Calculated properties

When the gas-phase reaction cyclo[C(CH2CH3)CH2CH2CH2CH] → cyclo[C(CH2CH3)CHCH2CHCH] + H2 is calculated with optB88-vdW//PBE0-D3(BJ) (remark: not checked against measurements), the reaction enthalpy at 298 K is 85.4 kJ/mol.